DFT results

1. O-site vacancy in amorphous quaternary In–Ga–Zn–O, In:Ga:Zn = 1:4:1, sample-averaged, EF = CBM, ½O2 reference: HSE06 (relaxed in HSE06) (remark: a learned potential made the glass; not checked against measurements) formation energy of the most favorable site in the +2 charge state 2.85 eV, formation energy of the most favorable site in the 0 charge state 2.58 eV
2. ferroelectric orthorhombic hafnium oxide, Ca-for-Hf substitution (Ca_{Hf}): DD-RSH-CAM distance between Ca and its nearest neighbor O in the 0 charge state 2.12 Å, distance of the Ca atom from the lattice site, charge 0 0.24 Å, distance between Ca and its nearest neighbor O in the -2 charge state 2.18 Å, distance of the Ca atom from the lattice site, charge -2 0.06 Å
3. CH3CHO adsorbate on CoSi2(111), Si-terminated: r²SCAN+rVV10//rev-vdW-DF2 (remark: the same calculation in rev-vdW-DF2 missed its lab check on binding energies) Gibbs adsorption energy within the harmonic approximation at 200 °C and 10 Pa 0.10 eV, Gibbs adsorption energy within the harmonic approximation at 300 °C and 10 Pa 0.38 eV, Gibbs adsorption energy within the harmonic approximation at 400 °C and 10 Pa 0.66 eV
4. amorphous InGaZnO4 (cooled at 3 K/ps), O atom (neighbours Zn at 1.86 Å (which has 4 O), In at 2.06 Å (6 O), In at 2.09 Å (6 O)), defect-free, quenched sample 1: r²SCAN ΔSCF (remark: not checked against measurements; a learned potential made the glass) O 1s XPS binding energy shift vs. the mean over O atoms in the defect-free film -0.57 eV
5. two-atom system of uncharged Kr and Tl in free space, lowest-energy electronic solution found, head-on encounter, energy as ECM: scalar-relativistic PBE0 (remark: not checked against measurements; lacks spin-orbit coupling, which matters here) r_min(E = 1 eV) 2.549 Å, r_min(E = 3 eV) 2.232 Å, r_min(E = 10 eV) 1.873 Å, r_min(E = 30 eV) 1.555 Å, r_min(E = 100 eV) 1.230 Å
6. silanol-terminated SiO2 (α-cristobalite, (101) face) with 4.9 single ≡Si–OH sites per nm², N atom (in C8H26N4Zr; bonded to H, 2 C and Zr) of reacted Zr(NMe2)4 (turned into C8H26N4Zr (with H2 from the slab, on O)), 0.61 nm⁻² coverage: r²SCAN+rVV10 (remark: other products may be lower) bond length d(N-H) 1.02 Å, N-C bond length (min) 1.47 Å, longest N–C bond 1.48 Å, bond length d(N-Zr) 2.45 Å, height z (z = 0 at the top heavy atom of the adsorbate-free surface) 1.3 Å
7. clean molybdenum (110) surface, reaction Zr(NMe2)4 → C8H23N4Zr* + H* (by C-H scission; Zr(NMe2)4 = tetrakis(dimethylamido)zirconium), surface cell area 1.12 nm²: rev-vdW-DF2//r²SCAN+rVV10 (remark: not checked against measurements) ΔE_rxn (separated reactants → adsorbed products, surface annealed) -4.19 eV
8. rock salt-type AlN:Lu (33.3% of cations), fully relaxed, single Al32Lu16N48 SQS: LDA (remark: not checked against measurements) cell parameter a 4.292 Å
9. amorphous In-Ga-Zn-O (In:Ga:Zn = 3:1:1), O atom (bonded to 4 In; 3.93 Å from the defect) at an O vacancy (charge +2; the missing O was bonded to 1 In and 2 Ga; nearest metals Ga at 2.0 Å, In at 2.1 Å, Ga at 2.3 Å, Zn at 2.7 Å and In at 3.4 Å): HSE06 on r²SCAN geometries (remark: such values missed their lab check; a learned potential made the glass) ¹⁷O C_Q -1.98 MHz
10. Zn(dmap) adsorbed on Cu(111), dmap: 1-dimethylamino-2-propoxide: rev-vdW-DF2 q_ads (Bader) 0.07 e, work function change upon adsorption at one adsorbate per 0.9 nm² -1.79 eV, harmonic ν_max of the adsorbate 3033 1/cm
11. acetone adsorbed on bare β-Mo2N(001), molecular adsorption, coverage 0.69 nm⁻²: vdW-DF2 (remark: the same calculation in r2SCAN+rVV10 missed its lab check; the surface is metastable, as it has a lower form) adsorption energy, negative when adsorption is favourable -1.12 eV
12. an O vacancy holding one H in amorphous In2O3, mean over sites: DD-PBE0 (remark: a learned potential made the glass; not checked against measurements; in r2SCAN it would probably ionise first at some sites) minimum one-step migration barrier of H from a metal cation to a lattice oxygen, giving OH, in the +1 charge state 1.24 eV
13. perovskite SrTiO3, (001) film at +1% biaxial strain, space group Ima2, pseudocubic axes a ≤ b: LDA (remark: not checked against measurements; its symmetry isn't settled) lattice parameter along the a axis 3.892 Å, b-axis lattice constant 3.892 Å, cell parameter along the c axis 3.824 Å, cell volume divided by the number of formula units 57.93 Å^3, average inter-octahedral bond angle at the shared anions 169.5 deg
14. adsorbed CH3OH on Ru(0001): r²SCAN+rVV10//rev-vdW-DF2 (remark: the same calculation in rev-vdW-DF2 missed its lab check) surface binding energy of the adsorbate, Eb (negative if bound) -0.92 eV, formation energy w.r.t. CH4(g) + H2O(g) + H2(g) 0.36 eV
15. SiH2Br(ads) → SiH2(ads) + Br(ads) on Si-terminated tetragonal WSi2(112): optB88-vdW//rev-vdW-DF2 (remark: the same calculation in rev-vdW-DF2 missed its lab check) forward activation barrier from the adsorbed reactant 0.46 eV
16. 2H-WSe2 in P63/mmc, interstitial Na, with the pure elements as reservoirs: HSE06 (remark: a lower state may be missing; not checked against measurements) formation energy with the Fermi level at midgap 0.24 eV, favored charge state for the Fermi level at the gap center 1 e, formation energy E_f of the defect with charge +1 for a Fermi level at the top of the valence band -0.52 eV
17. HfO2:Ce (Pca2₁, Ce on 6.25% of cation sites), (111) thin film, +2% epitaxial strain, one Hf30Ce2O64 SQS supercell, lowest unconstrained path found for ferroelectric switching of 32 f.u.: r²SCAN+rVV10 (remark: the saddle is unconfirmed) saddle-point volume per cation site 34.01 Å^3, computed electronic band gap (at the transition state) 2.43 eV
18. gas-phase reaction IrCp(CO)(NCMe) → IrCp(CO) + MeCN, NCMe: acetonitrile: a collision-limit estimate on r²SCAN-D4//PBE0-D3(BJ) (remark: not checked against measurements; a ground state's spin is unsure) upper-bound log10 k(p→∞) at 200 °C, with k in s⁻¹ 0.5, upper-bound log10 k(p→∞) at 300 °C, with k in s⁻¹ 3.6, upper-bound log10 k(p→∞) at 400 °C, with k in s⁻¹ 5.8
19. Pt at an Ta site in a-TaN, unweighted average over sites: PBEsol on r²SCAN geometries (remark: not checked against measurements; a learned potential made the glass; some hops differ from the host atom's; some hops don't start from their lowest state; sites were chosen for an easy hop of the host's atom) binding energy with an adjacent tantalum vacancy, positive when binding is favorable 0.41 eV, difference in vacancy-mediated diffusion activation energy from Ta self-diffusion, taken as barrier difference less vacancy binding energy -1.28 eV
20. interface between Al- and Al2-terminated θ-CuAl2(110) slabs with 3.3 interfacial Cl atoms per nm², stack order bottom → top, close-packed rows ∥: r²SCAN + Landauer transport (remark: this method missed its lab check on sharp joins of pure metals; an idealized interface; may not be converged; a lower structure may exist) areal resistance 1.43 fΩ m², mean probability of electron backscattering at the interface 56.2 %, conductance per area from the Landauer formula 0.3925 ×10¹⁵ S/m²
21. cubic diamond (carbon), Au at a substitutional site (Au_{C}), at the chemical-potential limit giving the lowest formation energy, Δμ(Au) = 0 eV, Δμ(C) = 0.12 eV (elemental references): r²SCAN with HSE06 band edges (remark: not converged with the cell's size; not checked against measurements) formation energy E_f of the defect with charge +1 for a Fermi level at the top of the valence band 13.69 eV, formation energy E_f of the defect with charge 0 for a Fermi level at the top of the valence band 15.55 eV, formation energy E_f of the defect with charge -1 for a Fermi level at the top of the valence band 19.17 eV, formation energy E_f of the defect with charge -2 for a Fermi level at the top of the valence band 23.89 eV, formation energy with the Fermi level at midgap 15.55 eV
22. H-passivated Si(100)-2×1 surface with H–Si–Si–H dimers, ordered monolayer of the alkyne C20H38 (Si-H* + R-C≡CH → Si-CH=CHR*, R = octadecyl), coverage 3.38 molecules nm⁻², 2 per surface cell: optB88-vdW on rev-vdW-DF2 geometries (remark: this kind of calculation missed its lab check; such changes were mostly too negative) ΔΦ (vacuum level shift, no band bending) -0.85 eV
23. [PtCl3(H2O)]⁻ dissolved in water, square planar, spin multiplicity 1: B3LYP-D4/C-PCM with no outer waters maximum harmonic frequency ω_max 3773 1/cm
24. chlorine-passivated silicon (001) surface with 2×1 periodicity, neutral Sb atom on Si's site, 2.36 nm² supercell: HSE06-D3(BJ)//r²SCAN+rVV10 (remark: r2SCAN+rVV10 missed its lab check; its electronic state is in doubt) E_seg, 9th → 6th layer (negative if favorable) 0.00 eV, segregation energy from the ninth atomic layer to the top atomic layer, with that site's Cl gone to the gas as ½ Cl2 (negative if favourable) 0.45 eV